According to HSE06, interstitial H near the Si3N4/Al0.25Ga0.75N interfaces on both polar faces (1.2 Å into the Al0.25Ga0.75N from interface 1, the metal face, (0001), of Al0.25Ga0.75N against Si3N4, bonded to 1 N at charge +1, bonded to 2 Al + 1 Ga at charge -1) (remark: one site in one model; the H stays a proton, with its electrons on the stack's own atoms; this method missed its lab check) has an A_iso(69Ga) of the atom with the highest spin population, q = 0 of 1388.6 MHz.
At the HSE06 level, an N vacancy near the interface of Al0.25Ga0.75N strained in-plane to the GaN(0001) lattice (6.0 Å into Al0.25Ga0.75N from interface 1, Ga-face GaN (0001) / Al0.25Ga0.75N, mixed 1 Al, 3 Ga coordination) (remark: one site in one model; this method missed its lab check) shows an A_iso(69Ga) of the atom with the highest spin population, q = +2 of 85.5 MHz.